DFT results

monoclinic Cu4SiGeS6 [Cm] by PBEsol -> E_form -0.43 eV per atom
LuBiV2O8 [I-4] by PBEsol (remark: doubtful) -> average electron effective mass 2.40 m_0
GeSeS [P2/m], on the lattice of SiSeS by r2SCAN+D3(BJ) -> mean nearest-neighbour distance 2.415 Å, ⟨d⟩ from the Ge site to its 6 NNs 2.436 Å
tetragonal HgRh2NiC [P4/mmm] by PBEsol -> calculated energy band gap 0.00 eV
Ti3W5 [Im-3m] by r²SCAN -> compression modulus 230 GPa
rhombohedral K3Au3P2 [R-3m] by PBEsol -> calculated energy band gap 1.06 eV
rhombohedral CsK3BeBi2 [R3m] by PET-OMat-S (machine-learned potential) -> compression modulus 10 GPa
monoclinic RbKPdBr2Cl2 [P2/m] by DD-r2SCANH -> calculated energy band gap 4.75 eV
tetragonal Nb2Pb [I4/mmm] by PBEsol -> compression modulus 153 GPa
tetragonal ReAlSn [I4mm] by WC -> calculated smallest direct gap 0.772 eV
rutile GeO2, +1% [110] uniaxial strain by r²SCAN -> lattice parameter along the a axis 4.436 Å, unit-cell parameter c 2.861 Å, density ρ 6.175 g/cm³, mean nearest-neighbour distance 1.876 Å, shortest Ge nearest-neighbour distance 1.873 Å, maximum distance from Ge to its first-shell neighbors 1.931 Å [measured: unstrained GeO2 (argutite, P42/mnm): density = 6.28 g/cm³ (from X-ray cell); unstrained GeO2 (rutile, P42/mnm): a = 4.39, c = 2.86 Å]
tetragonal CaRhCoP2 [I-4m2], +4.5% [110]/[001] shear strain by PBEsol+DMFT -> maximum PM-phase persistent d-shell moment 0.451 Bohr magnetons, instantaneous d-shell moment (maximum over sites) 1.426 Bohr magnetons, QP mass enhancement 1.580
cubic YGaF6 [Fm-3m] by SevenNet-0 (machine-learned potential) -> V/N 17.3 Å³ per atom
hexagonal TaAl2 [P6/mmm], in the ZrAl2 lattice by r²SCAN -> mean nearest-neighbour distance 2.696 Å, ⟨d⟩ from the Ta site to its 14 NNs 3.033 Å
VOCl2Br [C2/m] by DD-RSH-CAM -> calculated energy band gap 2.24 eV
cubic Mo7Ge [Pm-3] by r2SCAN+SOC -> D(E) averaged from about 0.2 eV below to about 0.2 eV above EF 0.734 states/eV per atom